DFT results

At the r2SCAN with HSE06 band edges level, an interstitial Ta atom in rhombohedral lanthanum aluminium oxide [R3̄c] (remark: a lower state may be missing; spin-orbit coupling matters here, and is left out; less sure for a partly filled d or f shell; r2SCAN misplaces the host's 4f levels; the host's gap may be too narrow) shows a transition level above valence band (+2/+1) of 3.82 eV and a transition level below conduction band (+2/+1) of 1.50 eV.

At the HSE06 on r2SCAN geometries level, an In atom (bonded to 6 O at 2.14 to 2.27 Å) in a-In-Ga-O (cation ratio In:Ga = 3:1) (defect-free, quenched sample 5) (remark: such values missed their lab check, which had only other elements; a learned potential made the glass) shows a quadrupole coupling C_Q of ¹¹⁵In of 135 MHz.

At the rev-vdW-DF2 with HSE06 band edges level, substitutional Ta on the Mg site in ordered Mg₀.₇₅Cd₀.₂₅Te [P4̄3m] (an ordered alloy, with the pure elements as reservoirs) (remark: not checked against measurements) shows a formation energy with Fermi level in mid gap of 3.98 eV and a most stable charge with Fermi level in mid gap of 1 e.

According to r2SCAN+rVV10 on rescaled r2SCAN geometries, one sulfur atom captured by a single vacancy in titanium (Ti) [P6₃/mmc] (S next to 10 Ti) (remark: not checked against measurements) has a binding energy of interstitial S to the vacancy (positive if they attract, without zero-point energy) of 1.60 eV and a binding energy of interstitial S to the vacancy (positive if they attract, with zero-point energy from r2SCAN) of 1.63 eV.